Relaxed structures from a DFT study of B on Al's site at the As core of the perfect 60° dislocation in AlAs (F-43m)

They can include metastable forms and reference structures, such as a clean host or a free molecule. Learned potentials proposed many of the starting structures, and made any amorphous part.

The defect in the dipole's cell (Al287As288B, charge +2), relaxed in r2SCAN:
576
Lattice="18.933 -19.7561 -0.9002 22.6942 19.7561 0.4501 0 0 16.0645" pbc="T T T"
As 24.818 -0.433 -0.255
As 23.021 -3.706 -0.005
Al 18.342 -2.871 -0.016
Al 25.332 -2.866 -0.003
Al 23.194 -6.171 0.128
As 16.094 -3.743 0.079
Al 11.598 -3.151 0.073
As 20.658 -16.868 0.213
Al 23.023 -16.028 0.215
As 23.199 -13.563 0.236
As 25.62 -10.279 0.224
Al 20.94 -9.454 0.216
As 20.883 -6.99 0.151
As 27.974 -6.917 0.188
Al 16.276 -6.199 0.214
Al 30.313 -5.99 0.247
As 30.359 -3.424 0.156
Al 16.135 -16.059 0.271
As 16.291 -13.605 0.328
Al 25.557 -12.769 0.257
Al 18.591 -12.75 0.265
As 18.635 -10.289 0.264
Al 27.961 -9.436 0.263
Al 14.08 -9.529 0.389
As 14.033 -7.104 0.397
As 11.78 -10.306 0.515
As 9.345 -3.879 0.484
Al 32.905 -2.761 0.452
Al 9.451 -6.324 0.566
As 40.481 -0.435 0.615
Al 35.973 0.436 0.649
As 7.151 -7.048 0.719
As 33.581 -0.363 0.709
Al 5.234 -2.848 0.839
As 36.52 2.857 0.786
Al 34.485 7.035 0.905
Al 32.185 3.942 0.953
As 32.168 6.343 1.007
As 5.768 -0.419 1.051
Al 8.185 0.325 1.05
Al 1.215 0.454 1.063
As 8.86 2.736 1.114
As 29.922 3.114 1.07
Al 29.849 10.287 1.101
Al 27.583 7.086 1.176
As 27.549 9.513 1.199
Al 11.35 3.517 1.321
As 11.326 6.038 1.26
As 25.33 6.193 1.301
Al 13.669 6.952 1.321
As 13.676 9.466 1.254
As 20.691 9.456 1.333
Al 16.027 10.286 1.318
Al 22.999 10.297 1.299
As 16.096 12.771 1.317
As 23.064 12.757 1.326
Al 25.37 13.614 1.278
As 25.597 16.069 1.338
Al 25.46 3.746 1.363
As 18.415 6.162 1.38
Al 20.728 6.993 1.365
Al 18.458 13.574 1.355
As 18.668 16.038 1.414
Al 21.046 16.886 1.418
As 16.253 2.86 1.46
As 23.216 2.863 1.468
Al 18.572 3.699 1.473
As 14.345 -0.496 1.578
Al 16.633 0.412 1.638
As 21.356 -0.435 1.736
As 28.261 -0.367 1.738
Al 23.622 0.426 1.715
As 19.512 -3.709 2.014
As 26.62 -3.653 2.048
Al 14.859 -2.917 2.025
Al 21.798 -2.875 1.974
Al 30.252 0.919 2.009
Al 28.967 -2.763 2.098
Al 19.546 -16.032 2.231
Al 22.05 -12.738 2.246
As 22.107 -10.27 2.227
Al 24.438 -9.456 2.224
As 17.424 -7.008 2.226
As 24.403 -6.977 2.151
Al 19.707 -6.168 2.151
Al 26.731 -6.134 2.175
As 12.628 -3.786 2.233
As 17.22 -16.905 2.266
As 19.724 -13.573 2.267
As 29.125 -10.316 2.289
Al 17.492 -9.463 2.275
As 31.487 -6.884 2.282
Al 15.193 -12.756 2.351
As 15.213 -10.319 2.383
Al 12.836 -6.231 2.357
Al 33.872 -6.133 2.42
Al 10.617 -9.495 2.52
As 34.042 -3.652 2.468
Al 36.481 -2.864 2.527
As 10.574 -7.07 2.569
As 37.032 -0.438 2.648
Al 39.407 0.42 2.633
Al 8.463 -3.094 2.708
Al 6.059 -6.213 2.753
As 6.158 -3.775 2.846
Al 32.656 0.695 2.755
Al 35.515 3.785 2.814
As 33.224 3.064 2.935
As 35.588 6.214 2.894
As 9.078 -0.734 3.038
As 2.333 -0.407 3.045
Al 31.031 7.113 3.033
Al 4.712 0.444 3.088
As 5.247 2.873 3.111
Al 7.676 3.611 3.144
Al 28.774 3.909 3.105
As 30.996 9.526 3.09
As 7.791 6.106 3.161
As 28.74 6.32 3.167
Al 12.512 10.342 3.245
Al 26.416 10.318 3.224
As 12.671 2.766 3.342
As 14.891 6.151 3.347
Al 10.153 6.92 3.251
Al 24.177 7.013 3.315
As 17.202 9.458 3.332
As 24.131 9.464 3.3
Al 19.535 10.28 3.342
As 26.452 12.759 3.273
Al 21.941 13.586 3.345
As 26.606 2.908 3.374
Al 15.003 3.675 3.432
As 21.892 6.164 3.376
Al 17.226 6.984 3.377
As 19.608 12.746 3.357
As 22.171 16.044 3.404
Al 24.517 16.916 3.372
Al 13.162 0.322 3.545
As 19.765 2.864 3.502
Al 22.05 3.708 3.464
As 17.849 -0.429 3.694
Al 20.136 0.417 3.696
Al 27.044 0.495 3.701
As 24.817 -0.431 3.762
As 23.017 -3.704 4.011
Al 18.294 -2.867 3.979
Al 25.329 -2.865 4.013
Al 23.193 -6.17 4.144
As 16.035 -3.731 4.06
As 20.671 -16.876 4.224
Al 23.039 -16.039 4.224
As 23.206 -13.571 4.249
As 25.625 -10.29 4.238
Al 20.94 -9.452 4.231
As 20.881 -6.988 4.166
As 27.975 -6.919 4.205
Al 16.248 -6.181 4.219
As 30.36 -3.425 4.173
Al 16.134 -16.059 4.285
As 16.292 -13.605 4.343
Al 25.566 -12.784 4.267
Al 18.59 -12.747 4.28
As 18.634 -10.286 4.279
Al 27.963 -9.439 4.28
Al 30.314 -5.99 4.264
Al 14.055 -9.475 4.377
As 13.982 -7.036 4.356
Al 11.612 -3.023 4.364
As 11.142 -0.639 4.377
As 11.763 -10.271 4.513
Al 32.906 -2.761 4.468
Al 9.449 -6.361 4.633
As 40.503 -0.439 4.623
As 7.138 -7.058 4.742
As 9.433 -3.971 4.721
As 33.578 -0.362 4.724
Al 35.969 0.438 4.663
As 36.519 2.86 4.804
Al 5.192 -2.84 4.889
Al 34.48 7.063 4.911
Al 32.186 3.95 4.968
As 32.167 6.352 5.02
As 5.811 -0.434 5.087
Al 8.261 0.331 5.079
Al 1.247 0.442 5.063
As 29.924 3.118 5.084
Al 29.841 10.284 5.121
As 8.871 2.754 5.157
Al 27.58 7.081 5.193
As 27.542 9.505 5.216
Al 11.358 3.492 5.311
As 11.334 6.026 5.274
As 25.326 6.188 5.318
Al 13.668 6.952 5.335
As 13.678 9.466 5.271
As 20.688 9.454 5.35
Al 16.029 10.286 5.334
Al 22.995 10.294 5.316
As 16.099 12.771 5.332
As 23.059 12.753 5.345
Al 25.364 13.61 5.299
Al 25.456 3.742 5.38
As 18.414 6.163 5.397
Al 20.727 6.992 5.382
Al 18.462 13.573 5.368
As 18.679 16.037 5.425
As 25.566 16.066 5.377
Al 21.062 16.883 5.423
As 16.25 2.859 5.472
As 23.212 2.86 5.485
Al 18.565 3.7 5.489
As 14.414 -0.502 5.629
As 21.338 -0.435 5.744
Al 16.664 0.413 5.68
Al 23.61 0.422 5.727
As 28.263 -0.366 5.752
As 19.486 -3.706 6.011
Al 21.778 -2.875 5.981
Al 30.253 0.922 6.025
As 26.621 -3.653 6.062
Al 14.902 -2.91 6.077
Al 28.968 -2.763 6.113
Al 19.55 -16.036 6.236
As 22.109 -10.271 6.238
Al 24.44 -9.46 6.235
As 17.407 -7.001 6.228
As 24.405 -6.98 6.164
Al 19.693 -6.164 6.159
Al 26.731 -6.135 6.19
As 17.224 -16.911 6.275
As 19.727 -13.575 6.276
Al 22.052 -12.739 6.253
As 29.127 -10.323 6.306
Al 17.483 -9.456 6.284
As 31.488 -6.886 6.299
Al 15.186 -12.742 6.352
As 15.197 -10.301 6.367
Al 12.854 -6.28 6.401
Al 33.873 -6.134 6.436
As 12.722 -3.86 6.362
As 34.046 -3.653 6.482
Al 36.488 -2.867 6.538
Al 10.621 -9.523 6.556
As 10.588 -7.114 6.622
Al 39.406 0.416 6.633
As 37.033 -0.441 6.655
Al 6.051 -6.222 6.775
Al 8.451 -3.102 6.824
Al 32.657 0.698 6.771
Al 35.513 3.798 6.825
As 6.146 -3.785 6.879
As 33.224 3.069 6.948
As 35.58 6.231 6.903
Al 31.028 7.107 7.05
As 2.333 -0.411 7.067
Al 4.72 0.436 7.09
As 5.249 2.869 7.13
Al 28.773 3.905 7.121
As 30.993 9.517 7.108
As 9.044 -0.733 7.161
Al 7.676 3.617 7.165
As 7.792 6.109 7.186
As 28.737 6.314 7.183
Al 26.411 10.313 7.241
Al 10.159 6.909 7.262
Al 24.174 7.01 7.331
As 17.198 9.453 7.349
As 24.127 9.461 7.317
Al 12.512 10.34 7.261
As 26.444 12.752 7.293
As 12.662 2.744 7.355
As 26.605 2.905 7.389
Al 14.994 3.66 7.443
As 14.886 6.14 7.362
As 21.889 6.162 7.393
Al 17.22 6.978 7.393
Al 19.53 10.276 7.359
As 19.603 12.743 7.374
Al 21.934 13.581 7.363
As 22.154 16.04 7.427
Al 24.491 16.916 7.401
Al 13.139 0.298 7.547
As 19.762 2.863 7.518
Al 22.047 3.706 7.481
As 17.869 -0.435 7.731
Al 20.147 0.418 7.724
Al 27.042 0.493 7.713
As 24.813 -0.433 7.773
As 23.014 -3.706 8.014
Al 18.317 -2.871 8.01
Al 25.327 -2.866 8.024
As 16.066 -3.739 8.107
As 20.664 -16.874 8.237
Al 23.03 -16.028 8.23
Al 20.938 -9.453 8.24
As 20.878 -6.989 8.171
As 27.975 -6.92 8.22
Al 16.26 -6.19 8.243
Al 23.19 -6.171 8.153
As 30.361 -3.425 8.188
Al 16.135 -16.06 8.29
As 16.29 -13.606 8.341
As 23.201 -13.564 8.262
Al 25.562 -12.78 8.284
Al 18.59 -12.75 8.287
As 18.632 -10.289 8.282
As 25.623 -10.287 8.255
Al 27.963 -9.44 8.294
Al 30.313 -5.991 8.279
Al 14.068 -9.516 8.396
As 14.012 -7.09 8.38
Al 11.614 -3.062 8.408
As 11.144 -0.677 8.447
Al 32.908 -2.761 8.481
As 11.765 -10.282 8.553
As 40.478 -0.439 8.633
Al 9.451 -6.374 8.669
As 33.583 -0.362 8.737
Al 35.974 0.437 8.673
As 7.138 -7.067 8.76
As 9.431 -3.986 8.832
As 36.52 2.859 8.809
Al 5.174 -2.845 8.909
Al 34.479 7.054 8.937
Al 32.185 3.945 8.984
As 32.166 6.346 9.036
As 5.77 -0.433 9.128
Al 1.209 0.449 9.061
As 29.923 3.114 9.101
Al 29.839 10.275 9.137
Al 8.209 0.338 9.163
As 8.856 2.748 9.196
Al 27.579 7.077 9.21
As 27.54 9.5 9.233
Al 11.346 3.471 9.319
As 11.332 6.01 9.293
As 25.325 6.186 9.334
Al 13.664 6.943 9.348
As 13.676 9.459 9.287
Al 22.991 10.29 9.333
As 16.096 12.767 9.349
Al 25.356 13.605 9.317
Al 25.457 3.741 9.395
As 18.409 6.155 9.413
Al 20.722 6.987 9.398
As 20.683 9.449 9.367
Al 16.026 10.282 9.35
As 23.052 12.749 9.363
Al 18.459 13.571 9.386
As 18.673 16.035 9.445
As 25.551 16.061 9.401
Al 21.053 16.881 9.448
As 16.24 2.844 9.489
As 23.213 2.859 9.5
Al 18.559 3.691 9.505
As 14.387 -0.522 9.674
Al 16.655 0.396 9.703
Al 23.62 0.424 9.745
As 21.354 -0.437 9.764
As 28.261 -0.367 9.767
As 19.52 -3.714 10.028
Al 21.802 -2.877 9.998
Al 30.253 0.917 10.035
As 26.618 -3.653 10.075
Al 14.909 -2.928 10.114
Al 28.966 -2.763 10.127
Al 24.435 -9.455 10.249
As 17.428 -7.017 10.242
As 24.4 -6.976 10.177
Al 19.709 -6.171 10.175
Al 26.729 -6.134 10.203
As 17.218 -16.904 10.29
Al 19.544 -16.033 10.251
As 19.721 -13.573 10.291
Al 22.046 -12.736 10.269
As 22.103 -10.269 10.253
As 29.124 -10.325 10.321
Al 17.495 -9.471 10.298
As 31.485 -6.888 10.314
Al 15.197 -12.77 10.366
As 15.217 -10.337 10.379
Al 12.867 -6.351 10.408
As 12.74 -3.938 10.37
Al 33.87 -6.135 10.451
As 34.041 -3.653 10.498
Al 10.615 -9.517 10.591
Al 36.48 -2.865 10.555
As 10.575 -7.097 10.679
As 37.031 -0.438 10.672
Al 39.404 0.421 10.653
Al 6.046 -6.234 10.789
Al 32.657 0.693 10.784
Al 35.516 3.78 10.839
As 6.126 -3.795 10.898
Al 8.431 -3.145 10.931
As 35.589 6.208 10.915
As 33.224 3.062 10.963
As 2.262 -0.406 11.072
Al 4.605 0.472 11.063
As 5.226 2.882 11.141
Al 28.774 3.903 11.138
Al 31.029 7.1 11.066
As 30.992 9.51 11.125
Al 7.658 3.618 11.191
As 7.784 6.108 11.207
As 28.737 6.312 11.201
As 8.977 -0.757 11.275
Al 10.151 6.907 11.273
Al 24.174 7.009 11.347
As 24.125 9.459 11.333
Al 12.509 10.337 11.276
Al 26.41 10.309 11.256
As 26.439 12.749 11.31
As 12.644 2.741 11.398
As 26.605 2.905 11.406
As 14.881 6.134 11.379
As 21.889 6.161 11.409
Al 17.219 6.974 11.41
As 17.196 9.449 11.366
Al 19.529 10.274 11.377
As 19.601 12.741 11.392
Al 21.932 13.581 11.382
Al 24.495 16.911 11.431
As 19.765 2.861 11.533
Al 14.999 3.656 11.465
Al 22.049 3.707 11.496
As 22.155 16.04 11.452
Al 13.261 0.354 11.648
As 17.884 -0.441 11.743
Al 20.16 0.418 11.738
Al 27.045 0.493 11.731
As 24.819 -0.433 11.792
As 23.021 -3.706 12.039
Al 18.355 -2.874 12.02
Al 25.332 -2.866 12.043
As 16.117 -3.761 12.101
As 20.882 -6.99 12.194
As 27.973 -6.918 12.234
Al 23.193 -6.171 12.173
As 30.359 -3.425 12.203
As 20.656 -16.868 12.256
Al 16.135 -16.061 12.314
Al 23.019 -16.025 12.252
As 23.196 -13.561 12.28
Al 18.59 -12.751 12.308
Al 25.554 -12.768 12.298
As 18.634 -10.29 12.306
As 25.618 -10.278 12.269
Al 20.939 -9.454 12.261
Al 27.96 -9.437 12.308
Al 16.282 -6.215 12.255
Al 30.312 -5.991 12.294
As 11.247 -0.929 12.324
As 16.29 -13.606 12.37
Al 14.088 -9.56 12.405
As 14.045 -7.144 12.377
Al 11.592 -3.347 12.435
Al 32.905 -2.761 12.499
As 11.782 -10.316 12.554
Al 9.422 -6.351 12.734
As 40.475 -0.435 12.658
Al 35.973 0.435 12.694
As 7.129 -7.082 12.775
As 33.58 -0.363 12.754
As 36.52 2.856 12.831
Al 5.198 -2.856 12.942
Al 34.485 7.027 12.945
As 9.306 -3.941 13.046
Al 32.185 3.938 13
As 5.602 -0.41 13.086
Al 1.207 0.456 13.097
As 29.923 3.11 13.117
As 32.166 6.339 13.053
Al 7.953 0.343 13.167
As 8.815 2.71 13.226
Al 27.578 7.076 13.226
As 27.538 9.5 13.249
Al 29.84 10.261 13.153
As 11.318 6.014 13.31
As 25.325 6.187 13.35
As 13.672 9.456 13.303
Al 25.361 13.607 13.336
Al 11.323 3.483 13.357
Al 25.457 3.741 13.412
As 18.413 6.159 13.429
Al 13.661 6.94 13.366
Al 20.727 6.99 13.414
As 20.687 9.452 13.384
Al 16.024 10.28 13.366
Al 22.995 10.293 13.351
As 16.094 12.766 13.365
As 23.056 12.752 13.381
Al 18.456 13.571 13.402
As 25.573 16.061 13.437
As 16.251 2.848 13.508
As 23.214 2.86 13.516
Al 18.57 3.697 13.521
As 18.665 16.037 13.46
Al 21.042 16.885 13.463
As 14.442 -0.52 13.709
Al 16.707 0.409 13.722
As 21.355 -0.437 13.783
As 28.262 -0.368 13.785
Al 23.622 0.424 13.762
Al 21.803 -2.877 14.021
As 19.518 -3.713 14.059
As 26.62 -3.654 14.095
Al 14.983 -2.945 14.092
Al 28.967 -2.764 14.145
Al 30.253 0.915 14.057
As 24.402 -6.976 14.197
Al 19.711 -6.171 14.197
Al 26.73 -6.134 14.221
As 17.218 -16.905 14.313
Al 19.543 -16.032 14.275
As 19.722 -13.572 14.312
Al 22.047 -12.737 14.291
As 22.105 -10.27 14.273
As 29.122 -10.317 14.335
Al 17.494 -9.471 14.322
Al 24.435 -9.454 14.269
As 17.428 -7.016 14.271
As 31.485 -6.885 14.33
As 12.88 -4.06 14.323
Al 15.194 -12.761 14.395
As 15.212 -10.323 14.422
Al 12.919 -6.456 14.422
Al 33.87 -6.134 14.468
As 34.04 -3.653 14.515
Al 10.626 -9.571 14.586
Al 36.48 -2.865 14.574
As 10.616 -7.166 14.651
As 37.029 -0.439 14.693
Al 39.403 0.421 14.678
Al 6.096 -6.174 14.798
Al 32.658 0.693 14.803
As 6.367 -3.708 14.887
B 8.382 -3.143 14.863
As 11.112 -0.914 14.883
Al 35.517 3.782 14.86
As 35.589 6.21 14.939
As 33.225 3.062 14.982
As 8.711 -0.992 15.067
As 2.277 -0.401 15.108
Al 4.632 0.47 15.139
Al 31.027 7.093 15.083
As 30.992 9.501 15.141
As 5.222 2.887 15.163
Al 7.646 3.646 15.2
Al 28.773 3.9 15.154
As 7.778 6.128 15.217
As 28.735 6.309 15.216
Al 10.147 6.919 15.293
As 24.144 9.476 15.349
Al 12.51 10.341 15.292
Al 26.43 10.338 15.272
As 26.481 12.789 15.323
As 12.652 2.787 15.415
As 26.604 2.904 15.422
As 14.885 6.144 15.395
As 21.897 6.17 15.425
Al 17.224 6.98 15.426
Al 24.183 7.021 15.363
As 17.198 9.454 15.381
Al 19.531 10.277 15.392
As 19.601 12.744 15.407
Al 21.931 13.583 15.397
Al 24.476 16.919 15.44
As 19.771 2.867 15.55
Al 15.017 3.67 15.486
Al 22.055 3.713 15.512
As 22.143 16.043 15.463
Al 13.169 0.39 15.593
Al 27.045 0.492 15.749
As 17.889 -0.435 15.768
Al 20.166 0.423 15.758
